DFT results

Compound & Space group & System & Functional & Remark & Energy relative to the most stable terrace site [eV] \\
\hline
Cu & Fm-3m & atomic iodine adsorbed on the (111) surface, step-bound I* with 2 Cu_edge, 2 Cu_terrace and 1 Cu_foot as bonded neighbors, 1 I* per 7.6 Å of close-packed B step (triangular microfacet), unreconstructed vicinal (332), 11.7 Å terraces & DFT (PBEsol) & not checked against measurements & -0.07 \\